loss of one H atom from adsorbed CH<sub>3</sub>C(O)CHCHCHCH to the Ru(0001) surface, leaving CH<sub>3</sub>C(O)CHCHCHC* and H* by rev-vdW-DF2 (remark: not checked against measurements) => energy change of the surface reaction, each species adsorbed on its own -0.35 eV